Computed values

compound	functional	remark	ΔrE for separately adsorbed species [eV]
reaction Pt(cyclo[CCHCHCHCH])* → Pt* + cyclo[CCHCHCHCH]* on Si-terminated PtSi(011) (axes b < a < c)	optB88-vdW//rev-vdW-DF2	this method puts whole depositions too far uphill	0.48